First-principles data

With ωB97M-V//ωB97X-D3(BJ), we obtain for the homogeneous gas-phase protolytic reaction between SiH$_2$Cl$_2$ and H$_2$O$_2$ producing SiHCl$_2$OOH and H$_2$ (remark: this method missed its lab check on activation energies) an enthalpy of activation at 298 K (singlet pathway, from separated reactants) of 128.6 kJ mol⁻¹.

With RPBE, we obtain for V_Sc-V_Al divacancy in ScAl (Pm$\bar{3}$m) (remark: the same calculation in r2SCAN missed its lab check on diffusion in compounds) an effective defect formation energy in the stoichiometric compound at 300 °C of 1.47 eV.

With r2SCAN+rVV10, we obtain for 3-atom W cluster on α-cristobalite SiO$_2$(101) with 4.9 F per 100 Å² (lowest in energy among the heaped or upright isomers) a min. d(W–W), intracluster of 2.26 angstrom, a min. distance to a surface oxygen atom of 2.46 angstrom, a Q$_{Bader}$ of the cluster of 0.15 e, a cluster-projected net spin moment, Hirshfeld scheme of 0.0 μB and a metal–support adhesion energy of the whole cluster, with the free cluster held in its adsorbed shape (positive if bound) of 0.60 eV.

Calculations on a short-circuited metal-ferroelectric-metal capacitor of P4mm BaTiO$_3$(001) with SrO-terminated SrRuO$_3$(001) as the metal (17 cation planes thick, ending in TiO2, cubic perovskite SrRuO3 strained to fit the film, abrupt single-domain model, with Zr in place of all the outermost cations at its top interface, polarized toward the top interface, planes counted from the interface that the polarization points away from) with r2SCAN+rVV10 (remark: not checked against measurements) yield a layer-resolved out-of-plane cation–anion polar shift (cation layer 7) of 0.12 angstrom, a layer-resolved out-of-plane cation–anion polar shift (cation layer 8) of 0.09 angstrom, a layer-resolved out-of-plane cation–anion polar shift (cation layer 9) of 0.11 angstrom, a layer-resolved out-of-plane cation–anion polar shift (cation layer 10) of 0.10 angstrom, a layer-resolved out-of-plane cation–anion polar shift (cation layer 11) of 0.12 angstrom and a layer-resolved out-of-plane cation–anion polar shift (cation layer 12) of 0.10 angstrom.